Calculated properties

r2SCAN+rVV10 run on initially bare Ge(100), with buckled dimers (p(2×2)), after adsorbing 12.5 S per nm², 1.28 nm² cell (remark: a rebuilt layer, which a real surface needn't reach) finished: mean Bader charge of added S bonded to 2 Ge = -0.72 e, d_S-Ge (avg.), added S bound to 2 Ge = 2.245 angstrom
r2SCAN+rVV10 run on α-MoO3(010) (initially bare) after replacement of 0.8 O/nm² with 2 Cl per O, 1.29 nm² surface cell (remark: a rebuilt layer, which a real surface needn't reach; the slab may be too thin) finished: mean Bader charge of added Cl bonded to 1 Mo = -0.42 e, d_Cl-Mo (avg.), added Cl bound to 1 Mo = 2.263 angstrom
r2SCAN+rVV10 run on a rearranged form of bare C54-TiSi2(001), after adsorbing 0.6 O per nm², 1.57 nm² cell (remark: a rebuilt layer, which a real surface needn't reach) finished: mean atomic charge (Bader) of added O coordinated by 1 Si and 2 Ti atoms = -1.50 e, mean O–Si interatomic distance for added O bonded to 1 Si and 2 Ti = 1.733 angstrom, mean O–Ti distance for added O bonded to 1 Si and 2 Ti = 2.027 angstrom
r2SCAN+rVV10 run on fluorinated anatase TiO2(001) (4.7 terminal F per nm²) with 0.8 HF per nm² adsorbed on it, 1.28 nm² surface cell (remark: a rebuilt layer, which a real surface needn't reach) finished: mean Bader charge of added F bonded to 2 Ti = -0.73 e, d_F-Ti (avg.), added F bound to 2 Ti = 1.999 angstrom
r2SCAN+rVV10 run on F/H-terminated GaN(10-10) (F on every top Ga, H on every top N) with 6.1 HF nm⁻² adsorbed, 0.99 nm² surface cell (remark: a rebuilt layer, which a real surface needn't reach) finished: mean Bader charge of added F bonded to 2 Ga = -0.77 e, d_F-Ga (avg.), added F bound to 2 Ga = 1.953 angstrom
r2SCAN+rVV10 run on initially clean (100) surface of VN after 6.0 N per nm² have each been replaced by 3 Cl, 0.67 nm² surface cell (remark: a rebuilt layer, which a real surface needn't reach; its electronic state is in doubt) finished: average net charge from Bader analysis per added Cl atom coordinated by 3 V and located over 0.6 Å lower than at least one of them = -0.64 e, average Cl-V bond length for added Cl bonded to 3 V (at least one of them more than 0.6 Å above the Cl) = 2.442 angstrom
r2SCAN+rVV10 run on AlN(0001) surface precovered with 3/4 ML NH2 and 1/4 ML NH3 atop Al, with 8.0 HCl per nm² then adsorbed, 1.00 nm² surface cell (remark: the polar slab has an unscreened field) finished: mean Bader charge (added Cl held by hydrogen bonds alone) = -0.79 e
r2SCAN+rVV10 run on a rearranged form of bare β-Si3N4(0001), after adsorbing 12.0 H per nm², 1.50 nm² cell (remark: a rebuilt layer, which a real surface needn't reach) finished: mean Bader charge of added H bonded to 1 N = 0.39 e, d_H-N (avg.), added H bound to 1 N = 1.012 angstrom